DFT results

r²SCAN on r²SCAN+rVV10 geometries run on bare alpha-Al2O3 (0001), C atom (in C4H12NSi; bonded to 3 H and C; one of 2 alike) of reacted SiH3(NEt2) (split into C4H12NSi (on Al and O) and H (on Al)), adsorbate coverage of 0.73 per nm² (remark: other products may be lower) finished: Bader effective charge of carbon in the ground state = 0.02 e, q_Bader(C) with the core hole (hole charge included) = -1.11 e, Bader electron gain ΔN of the adsorbate in response to core ionization (overestimates the transferred charge) = 0.09, CLS_max − CLS_min for C 1s over like atoms (initial state) = 0.23 eV
r²SCAN on r²SCAN+rVV10 geometries run on hydroxylated (-111) face of monoclinic-phase HfO2 bearing 2.3 terminal and 2.3 bridging OH groups per square nanometer, C atom (in C8H13HfO; bonded to 3 H and Hf, and to Hf of the surface) of the adsorbed product of the step O-H* + Hf(MeCp)2Me(OMe) → O-Hf(MeCp)Me(OMe)* + MeCpH, adsorbate coverage of 0.76 per nm² (remark: the product may have lower forms) finished: Bader effective charge of carbon in the ground state = -0.57 e, q_Bader(C) with the core hole (hole charge included) = -1.26 e, Bader electron gain ΔN of the adsorbate in response to core ionization (overestimates the transferred charge) = 0.19
r²SCAN on r²SCAN+rVV10 geometries run on α-cristobalite SiO2(101) surface with 4.9 single silanol groups per nm², C atom (bonded to 2 H, O and C; one of 4 alike) of intact adsorbed Hf(OEt)4, adsorbate coverage of 0.61 per nm² (remark: at best metastable, as a reacted form is lower) finished: Bader effective charge of carbon in the ground state = 0.49 e, q_Bader(C) with the core hole (hole charge included) = -0.57 e, Bader electron gain ΔN of the adsorbate in response to core ionization (overestimates the transferred charge) = 0.06, CLS_max − CLS_min for C 1s over like atoms (initial state) = 0.09 eV
r2SCAN run on ruthenium [No. 194], C interstitial (C_i), lowest-energy site, C coordinated by 6 Ru finished: net Bader charge of carbon = -0.84 e, QTAIM atomic basin volume of C = 6.7 Å3
r2SCAN run on 4H-silicon carbide, substitutional Ti on the Si site (Ti_Si), 4H polytype, 0 charge state, Si site with 4 C neighbors at 1.88–1.89 Å finished: 4-atom average of the C net atomic charge (Bader) at 2.0 Å from the defect center = -2.51 e, 10-atom average of the Si net atomic charge (Bader) at 3.1 Å from the defect center = 2.74 e, Bader charge of one C atom 3.1 Å from the defect center = -2.73 e, 2-atom average of the C net atomic charge (Bader) at 3.6 Å from the defect center = -2.73 e, Bader charge of one Si atom 5.0 Å from the defect center = 2.73 e
r²SCAN on r²SCAN+rVV10 geometries run on Mo(110) surface with a 1/2 ML (2×1) oxygen overlayer in threefold sites, C atom (bonded to 2 H and C, and to 2 Mo of the surface) of intact adsorbed C2H4, adsorbate coverage of 0.89 per nm² (remark: a bond of the surface opens) finished: Bader effective charge of carbon in the ground state = -0.38 e, q_Bader(C) with the core hole (hole charge included) = -1.23 e, Bader electron gain ΔN of the adsorbate in response to core ionization (overestimates the transferred charge) = 0.71
r²SCAN on r²SCAN+rVV10 geometries run on H-terminated Si(100)-(2×1) (one H per dimer atom), C atom (in C9H24HfN3; bonded to 3 H and C; one of 3 alike) of the adsorbed product of the step Si-H* + Hf(NEtMe)4 → Si-Hf(NEtMe)3* + HNEtMe, adsorbate coverage of 0.85 per nm² (remark: the product may have lower forms) finished: Bader effective charge of carbon in the ground state = -0.05 e, q_Bader(C) with the core hole (hole charge included) = -1.08 e, Bader electron gain ΔN of the adsorbate in response to core ionization (overestimates the transferred charge) = 0.15, CLS_max − CLS_min for C 1s over like atoms (initial state) = 0.05 eV